## (010)-oriented Hf<sub>4</sub>CN<sub>3</sub> surface (Cmmm, #65)
r2SCAN results
surface energy: 1.7 J/m²

## cobalt phosphide Co<sub>2</sub>P (Fm-3m, #225), (110) slab, no spin
PBEsol results
surface energy: 2.4 J/m²

## Pb-Bi compound Pb<sub>4</sub>Bi<sub>3</sub> (I-43d, #220), (611) slab
r2SCAN+rVV10 results
surface energy: 0.5 J/m²

## potassium bismuth oxide KBiO<sub>3</sub> (R-3c, #167), (11-20) slab
r2SCAN results
surface energy: 0.9 J/m²